Calculated properties

- PbMn2Cl6 (P-31m), (11-20) surface, 6.4 Å film: DFT (PBEsol) γ_surf 0.18 J/m2